formula	space group	case	functional	remark	result
HgZn2Sn3P6	P-4m2	neutral Sn vacancy (site 2 of 2), 24-atom cell	PBE	doubtful	net spin magnetization integrated over the cell 0.001 μB
CaMgFeH6	F-43m	In substituting for Fe, 1 in 4	mBJ	doubtful	net spin magnetization integrated over the cell 0.993 μB; largest on-site spin moment 0.256 μB
Ga4AlSb5	Cm	neutral H interstitial, 30-atom cell	PBE	doubtful	net spin magnetization integrated over the cell 0.356 μB; largest on-site spin moment 0.049 μB
Al3GaIn4Se12	R3	point defect V_In (q = 0) (site 3 of 4), supercell size: 40 atoms	LDA	doubtful: the moment doesn't fit the electron count, so bands are partly filled on this k-mesh	net spin magnetization integrated over the cell 1.106 μB; largest on-site spin moment 0.152 μB
As3Ga5N2	Cm	point defect V_Ga (q = 0) (next to 4 As), supercell size: 30 atoms	r²SCAN0	doubtful: a missing or small moment may come from starting with too little spin, or none	net spin magnetization integrated over the cell 0.000 μB; largest on-site spin moment 0.000 μB
K2NbO6Ta	Pm	point defect V_O (q = 0) (site 4 of 5), supercell size: 30 atoms	BLYP	doubtful	net spin magnetization integrated over the cell 0.292 μB; largest on-site spin moment 0.094 μB
Al3N4Y	C2/m	point defect Ti_Al (6-fold site), 1 of 12 replaced	PBE	doubtful: the moment doesn't fit the electron count, so bands are partly filled on this k-mesh	net spin magnetization integrated over the cell 0.725 μB; largest on-site spin moment 0.437 μB
S3SeW2	P-6m2	point defect Sb_S (site 3 of 3), 1 of 18 replaced	r²SCAN+rVV10	doubtful: the moment doesn't fit the electron count, so bands are partly filled on this k-mesh	net spin magnetization integrated over the cell 0.616 μB; largest on-site spin moment 0.091 μB
AlInO3	P63/mmc	point defect P_O (4-fold site), 1 of 18 replaced	PBE+D3(BJ)	-	net spin magnetization integrated over the cell 1 μB; largest on-site spin moment 0.268 μB
GaIn3Se3Te	P3m1	point defect Si_In (next to 1 In and 3 Se), 16.7% Si doping	PBE+D3(BJ)	doubtful	net spin magnetization integrated over the cell 0.184 μB; largest on-site spin moment 0.042 μB
Ge3N8Si3	C2	point defect Bi_Si (site 1 of 2), 1 of 6 replaced	PBE	doubtful: the moment doesn't fit the electron count, so bands are partly filled on this k-mesh	net spin magnetization integrated over the cell 0.833 μB; largest on-site spin moment 0.122 μB
theta-Al2O3	-	point defect Ge_Al (4-fold site), 8.33% Ge doping	PBE	-	net spin magnetization integrated over the cell 0.969 μB; largest on-site spin moment 0.158 μB